DFT results

Compound & Symmetry & System & Functional & Remark & Result \\
\hline
trigonal IrPdRh(0001) slab & P-3m1 & 13.3 Å thick & r2SCAN+SOC & doubtful: it includes the strain energy of another functional's geometry & surface energy per unit area 1.46 J/m2 \\
HfSnS2Te2 & P3m1 & neutral Te-on-S antisite (next to 3 Hf), 24-atom cell & N12 & - & electronic density of states near the Fermi level (within about 0.4 eV) 0.264 states/eV per atom \\
trigonal Ge4Ir & P3121 & Pt_Ir center, 1 of 6 replaced & BLYP & - & electronic density of states near the Fermi level (within about 0.4 eV) 0.232 states/eV per atom \\
monoclinic ordered In0.5Al0.5P0.25Sb0.75 & Cm & - & hybrid DFT (HSE06) & - & cell volume per atom 29.6 Å^3/atom \\
GaMgRu & - & (110)-oriented film, thickness ~14 Å, Sn replacing the outermost Ga atoms & DFT (PBEsol) & - & work function Φ 4.38 eV \\
tetragonal LaN2 & I4/mmm & C_N center, 4.17% C-doped & DFT (PBEsol) & - & electronic density of states near the Fermi level (within about 0.4 eV) 0.546 states/eV per atom \\
Ga5P3Se3 & Pm & Te substituting for Se (2-fold site), 1 in 9 & DD-PBE0+SOC & - & computed largest energy gap near the Fermi level 0.959 eV; computed highest occupied to lowest unoccupied eigenvalue gap 0.959 eV \\
KFeMo2O8 & P-3m1 & - & PBEsol+U & - & largest on-site spin moment 4.410 μB \\
hexagonal In2PdPtTi2 & P-6m2 & Pb_In center (next to 3 Pd, 2 Pt and 6 Ti), 1 of 12 replaced & DFT (PBEsol) & - & electronic density of states near the Fermi level (within about 0.4 eV) 0.755 states/eV per atom \\
2H-CuO2Y & P63/mmc & Sr_Y center, 1 of 8 replaced & DFT (r2SCAN) & - & cell parameter a 3.559 angstrom; lattice constant c 11.38 angstrom; avg. dopant–NN distance (6 neighbors) 2.460 angstrom; lattice volume change on a per-atom basis 1.946 % \\
BaPdS2 & - & (110) film, about 11 Å thick, with Ca for the outermost Ba & WC & - & ionisation energy 4.21 eV \\
Hf4PdCu & Cmmm & Zn substituting for Cu, 1 in 6 & DFT (r2SCAN) & - & ΔE_sub -0.22 eV \\